Ti2WIn (P4/mmm), +2% uniaxial strain along [110] by TM -> density of states within about 0.2 eV of the Fermi level 0.612 states/eV per atom, mean Fermi velocity 3.512 10⁵ m/s, energy relative to the unstrained cell 4.217 meV/atom, uniaxial stress, positive in tension 4.293 GPa
SnGe3C2 (P3m1), at 5 GPa by r²SCAN-L -> density of states within about 0.2 eV of the Fermi level 0.124 states/eV per atom
Na2CdSbH (P4/mmm) by rev-vdW-DF2 -> density of states within about 0.2 eV of the Fermi level 0.170 states/eV per atom
TaCu5Al4 (P4/mmm) by r2SCAN -> density of states within about 0.2 eV of the Fermi level 0.247 states/eV per atom